Calculated properties

crystal	space group	case	method	remark	result
Si7C9	Pmm2	at p = 1 GPa	r²SCAN	-	density of states N(E) averaged over approximately EF ± 0.4 eV 0.050 states/eV per atom
TiTaAl2	P3m1	biaxially strained by +1.2% in the (0001) plane	PBE	doubtful: the average over energy may be far from the value at the Fermi level itself, and can even change the other way	density of states N(E) averaged over approximately EF ± 0.4 eV 0.841 states/eV per atom
NbTa3O8	Immm	-	PW91	-	density of states N(E) averaged over approximately EF ± 0.4 eV 0.421 states/eV per atom
AlB5P6	Amm2	-	vdW-DF-C09	-	density of states N(E) averaged over approximately EF ± 0.4 eV 0.064 states/eV per atom
spinel LiCr2O4	-	cell parameters taken from LiMo2O4	PBEsol	doubtful: the average over energy may be far from the value at the Fermi level itself, and can even change the other way	density of states N(E) averaged over approximately EF ± 0.4 eV 0.522 states/eV per atom
hP12-WB2	-	+1% (10-10) biaxial strain, out-of-plane dimension fixed	PBE	-	density of states N(E) averaged over approximately EF ± 0.4 eV 0.293 states/eV per atom; ΔE vs. the undeformed cell 4.552 meV atom⁻¹; direction-averaged in-plane stress σip (positive for tension) 7.856 GPa
Hf3NbO8	Amm2	-	LDA	doubtful: a missing or small moment may come from starting with too little spin, or none	density of states N(E) averaged over approximately EF ± 0.4 eV 0.339 states/eV per atom
Ti3Mo3C2O4	P-3m1	cell parameters taken from Ti3Mo3C2N4	vdW-DF-C09	doubtful: the average over energy may be far from the value at the Fermi level itself, and can even change the other way	density of states N(E) averaged over approximately EF ± 0.4 eV 0.491 states/eV per atom
NiCo2Se4	Fd-3m	-3% (001) biaxial strain, out-of-plane dimension fixed	PBEsol	-	density of states N(E) averaged over approximately EF ± 0.4 eV 0.436 states/eV per atom; ΔE vs. the undeformed cell 28.06 meV atom⁻¹; direction-averaged in-plane stress σip (positive for tension) -9.814 GPa
W2TiVO8	Cmm2	-	PBEsol	-	density of states N(E) averaged over approximately EF ± 0.4 eV 0.413 states/eV per atom
TaNb5Mo6Al4	C2	biaxially strained by +2.4% in the (001) plane	PBE	doubtful	density of states N(E) averaged over approximately EF ± 0.4 eV 0.879 states/eV per atom
TiMn2	P63/mmc	biaxially strained by +2% in the (0001) plane	PBEsol	-	density of states N(E) averaged over approximately EF ± 0.4 eV 1.374 states/eV per atom
ZrMoO4	P21	uniaxial [001] strain of +4.5%	r²SCAN+rVV10	-	density of states N(E) averaged over approximately EF ± 0.4 eV 0.314 states/eV per atom
Fe2SnSi	P-6m2	at p = 3 GPa	PBE	-	density of states N(E) averaged over approximately EF ± 0.4 eV 0.908 states/eV per atom; spin polarization around the Fermi energy -56.31 %; highest spin magnetic moment among all atomic sites 1.217 μ_B
Ni8GeSi7	Pm	-	PBEsol	-	density of states N(E) averaged over approximately EF ± 0.4 eV 0.290 states/eV per atom
SnReS2Se2	P3m1	-	PBE+D3(BJ)	-	density of states N(E) averaged over approximately EF ± 0.4 eV 0.468 states/eV per atom